DFT results

- amorphous In-Ga-Zn-O (In:Ga:Zn = 3:1:2), O atom (neighbours Ga at 1.85 Å (which has 4 O), Zn at 2.04 Å (4 O), In at 2.19 Å (6 O)), sample 1, generated by quenching, no defect introduced: LAK ΔSCF on r²SCAN geometries (remark: not checked against measurements; a learned potential made the glass) ΔBE(O 1s) relative to the O mean in the defect-free film -0.14 eV
- amorphous InGaZnO4, O atom (neighbours Ga at 1.82 Å (which has 4 O), In at 2.10 Å (4 O), In at 2.11 Å (6 O)), defect-free, quenched sample 7: r²SCAN ΔSCF (remark: not checked against measurements; a learned potential made the glass) ΔBE(O 1s) relative to the O mean in the defect-free film -0.29 eV